Computed values

MACE-MPA-0 (machine-learned potential) predicts that Sn2Ge5Si5 [P3m1] has a formation energy of 0.08 eV per atom.